Simulation summary

Compound & Space group & Functional & Result \\
\hline
K3Li2Ba3Al4O20B6F & P-62c & DFT-r2SCAN & electron density of states mass 0.53 m_e; effective density of conduction states at 300 K 9.6e+18 per cm³; distance to the next conduction band 0.48 eV; hole mass 13 m_e; hole density of states mass 11 m_e; effective density of valence states at 300 K 9e+20 per cm³ \\
SrCm2O4 & Cmcm & DFT-r2SCAN & electron density of states mass 0.89 m_e; effective density of conduction states at 300 K 2.1e+19 per cm³; distance to the next conduction band of its spin 0.15 eV; hole mass 8.1 m_e; hole density of states mass 10 m_e; effective density of valence states at 300 K 8.5e+20 per cm³ \\
SrP2O6 & C2/c & DFT-r2SCAN & electron density of states mass 0.51 m_e; effective density of conduction states at 300 K 9.2e+18 per cm³; distance to the next conduction band 1.64 eV; hole mass 6.6 m_e; hole density of states mass 6.5 m_e; effective density of valence states at 300 K 4.2e+20 per cm³ \\
AcK2IO6 & Fm-3m & DFT-r2SCAN & electron density of states mass 1.1 m_e; effective density of conduction states at 300 K 2.9e+19 per cm³; distance to the next conduction band 2.97 eV; hole mass 3.0 m_e; hole density of states mass 12 m_e; effective density of valence states at 300 K 1e+21 per cm³ \\
CsN2H5 & Pnma & DFT-r2SCAN & electron density of states mass 0.42 m_e; effective density of conduction states at 300 K 6.8e+18 per cm³; distance to the next conduction band 0.89 eV; hole mass 8.0 m_e; hole density of states mass 14 m_e; effective density of valence states at 300 K 1.3e+21 per cm³ \\
LiTlSrF6 & P312 & DFT-r2SCAN & electron density of states mass 0.84 m_e; effective density of conduction states at 300 K 1.9e+19 per cm³; hole mass 8.6 m_e; hole density of states mass 13 m_e; effective density of valence states at 300 K 1.1e+21 per cm³; distance to the next valence band 0.00 eV \\
barium indium oxide & P4/mmm & DFT-r2SCAN & electron density of states mass 0.23 m_e; effective density of conduction states at 300 K 2.7e+18 per cm³; distance to the next conduction band 2.44 eV; hole mass 0.90 m_e; hole density of states mass 2.4 m_e; effective density of valence states at 300 K 9.5e+19 per cm³ \\
CaYCuS3 & Cmcm & DFT-r2SCAN & electron density of states mass 0.91 m_e; effective density of conduction states at 300 K 2.2e+19 per cm³; distance to the next conduction band 0.37 eV; hole mass 1.3 m_e; hole density of states mass 1.7 m_e; effective density of valence states at 300 K 5.6e+19 per cm³ \\
AuAg3O2 & R-3m & DFT-r2SCAN & electron density of states mass 2.5 m_e; effective density of conduction states at 300 K 1e+20 per cm³; distance to the next conduction band 1.56 eV; hole mass 0.61 m_e; hole density of states mass 1.3 m_e; effective density of valence states at 300 K 3.8e+19 per cm³ \\
C5A3 (C5A3) & - & DFT-r2SCAN & electron density of states mass 0.45 m_e; effective density of conduction states at 300 K 7.6e+18 per cm³; distance to the next conduction band 1.32 eV; hole mass 16 m_e; hole density of states mass 15 m_e; effective density of valence states at 300 K 1.4e+21 per cm³ \\
Ga2Y4O9 & P21/c & DFT-r2SCAN & electron density of states mass 0.49 m_e; effective density of conduction states at 300 K 8.6e+18 per cm³; distance to the next conduction band 0.87 eV; hole mass 1.8 m_e; hole density of states mass 2.6 m_e; effective density of valence states at 300 K 1e+20 per cm³ \\
MoY2Na3O6 & C2/m & r2SCAN+U & electron density of states mass 4.5 m_e; effective density of conduction states at 300 K 2.4e+20 per cm³; distance to the next conduction band of its spin 0.34 eV; hole mass 11 m_e; hole density of states mass 19 m_e; effective density of valence states at 300 K 2e+21 per cm³ \\
CrLi2KH6 & Pnnm & DFT-r2SCAN & electron density of states mass 4.2 m_e; effective density of conduction states at 300 K 2.2e+20 per cm³; distance to the next conduction band of its spin 0.00 eV; hole mass 1.9 m_e; hole density of states mass 1.5 m_e; effective density of valence states at 300 K 4.6e+19 per cm³ \\
CuSrRaO3 & C2/m & DFT-r2SCAN & electron density of states mass 6.8 m_e; effective density of conduction states at 300 K 4.5e+20 per cm³; distance to the next conduction band of its spin 0.00 eV; hole mass 0.77 m_e; hole density of states mass 5.2 m_e; effective density of valence states at 300 K 3e+20 per cm³ \\
ZrCdRbF7 & Cmcm & DFT-r2SCAN & electron density of states mass 0.63 m_e; effective density of conduction states at 300 K 1.2e+19 per cm³; distance to the next conduction band 0.57 eV; hole mass 22 m_e; hole density of states mass 18 m_e; effective density of valence states at 300 K 1.9e+21 per cm³ \\
PuLiRb2Cl6 & Fm-3m & r2SCAN+rVV10 & electron density of states mass 13 m_e; effective density of conduction states at 300 K 1.2e+21 per cm³; distance to the next conduction band of its spin 0.00 eV; hole density of states mass 26 m_e; effective density of valence states at 300 K 3.3e+21 per cm³; distance to the next valence band of its spin 0.23 eV \\
PtRb2H4 & P42/mnm & DFT-r2SCAN & electron density of states mass 2.3 m_e; effective density of conduction states at 300 K 9e+19 per cm³; distance to the next conduction band 0.19 eV; hole mass 25 m_e; hole density of states mass 29 m_e; effective density of valence states at 300 K 4e+21 per cm³ \\
TlLaZnSe3 & Cmcm & r2SCAN+rVV10 & electron density of states mass 0.69 m_e; effective density of conduction states at 300 K 1.4e+19 per cm³; distance to the next conduction band 0.16 eV; hole mass 0.69 m_e; hole density of states mass 1.1 m_e; effective density of valence states at 300 K 2.8e+19 per cm³ \\
Ba6Nb2O11 & P1 & DFT-r2SCAN & electron density of states mass 2.9 m_e; effective density of conduction states at 300 K 1.2e+20 per cm³; distance to the next conduction band 0.01 eV; hole mass 11 m_e; hole density of states mass 14 m_e; effective density of valence states at 300 K 1.4e+21 per cm³ \\
SnSrGeO5 & C2/c & DFT-r2SCAN & electron density of states mass 0.35 m_e; effective density of conduction states at 300 K 5.2e+18 per cm³; distance to the next conduction band 2.65 eV; hole mass 3.4 m_e; hole density of states mass 8.3 m_e; effective density of valence states at 300 K 6e+20 per cm³ \\
K2AtF & P4/nmm & r2SCAN+rVV10 & electron density of states mass 0.34 m_e; effective density of conduction states at 300 K 5e+18 per cm³; distance to the next conduction band 1.05 eV; hole mass 2.2 m_e; hole density of states mass 4.7 m_e; effective density of valence states at 300 K 2.6e+20 per cm³ \\
Sr2ScWO6 & R-3 & r2SCAN+U & electron density of states mass 1.3 m_e; effective density of conduction states at 300 K 3.8e+19 per cm³; distance to the next conduction band of its spin 0.00 eV; hole mass 2.9 m_e; hole density of states mass 6.0 m_e; effective density of valence states at 300 K 3.7e+20 per cm³ \\
Pa2Li3KS6 & C2/m & DFT-r2SCAN & electron density of states mass 7.8 m_e; effective density of conduction states at 300 K 5.5e+20 per cm³; distance to the next conduction band of its spin 0.00 eV; distance to the conduction bottom of the other spin 0.31 eV; hole mass 17 m_e; hole density of states mass 12 m_e \\
SrO3 & Aea2 & DFT-r2SCAN & electron density of states mass 1.3 m_e; effective density of conduction states at 300 K 3.8e+19 per cm³; distance to the next conduction band 0.26 eV; hole mass 2.3 m_e; hole density of states mass 2.2 m_e; effective density of valence states at 300 K 8.2e+19 per cm³ \\
Mn6SrO11 & Cmc21 & r2SCAN+U & electron density of states mass 5.8 m_e; effective density of conduction states at 300 K 3.5e+20 per cm³; distance to the next conduction band of its spin 0.18 eV; hole mass 4.6 m_e; hole density of states mass 4.5 m_e; effective density of valence states at 300 K 2.4e+20 per cm³ \\
C8H8Cl2CuNO2 & P-1 & r2SCAN+rVV10 & electron density of states mass 5.4 m_e; effective density of conduction states at 300 K 3.2e+20 per cm³; distance to the next conduction band 0.15 eV; hole density of states mass 20 m_e; effective density of valence states at 300 K 2.2e+21 per cm³; distance to the next valence band 0.25 eV \\
Fr3Cm(PO4)2 & P-3m1 & DFT-r2SCAN & electron density of states mass 25 m_e; effective density of conduction states at 300 K 3.1e+21 per cm³; distance to the next conduction band of its spin 0.18 eV; hole mass 11 m_e; hole density of states mass 11 m_e; effective density of valence states at 300 K 8.9e+20 per cm³ \\
C19H15NO4 & P-1 & r2SCAN+rVV10 & electron density of states mass 4.2 m_e; effective density of conduction states at 300 K 2.2e+20 per cm³; distance to the next conduction band 0.30 eV; hole mass 10 m_e; hole density of states mass 6.5 m_e; effective density of valence states at 300 K 4.1e+20 per cm³ \\
C11H10N2O3S & P-1 & r2SCAN+rVV10 & electron density of states mass 3.8 m_e; effective density of conduction states at 300 K 1.9e+20 per cm³; distance to the next conduction band 0.26 eV; hole mass 8.0 m_e; hole density of states mass 8.1 m_e; effective density of valence states at 300 K 5.7e+20 per cm³ \\
Be3(AsO4)2·2H2O & C2/c & DFT-r2SCAN & electron density of states mass 0.55 m_e; effective density of conduction states at 300 K 1e+19 per cm³; distance to the next conduction band 1.13 eV; hole mass 3.9 m_e; hole density of states mass 4.0 m_e; effective density of valence states at 300 K 2e+20 per cm³ \\
TiCr2K2Se6 & C2/m & r2SCAN+rVV10 & electron density of states mass 4.3 m_e; effective density of conduction states at 300 K 2.2e+20 per cm³; distance to the next conduction band of its spin 0.02 eV; distance to the conduction bottom of the other spin 0.05 eV; hole mass 0.95 m_e; hole density of states mass 1.5 m_e \\
Na5Al(PO4)2F2 & P-3 & DFT-r2SCAN & electron density of states mass 0.52 m_e; effective density of conduction states at 300 K 9.5e+18 per cm³; distance to the next conduction band 1.74 eV; hole mass 12 m_e; hole density of states mass 9.2 m_e; effective density of valence states at 300 K 7e+20 per cm³ \\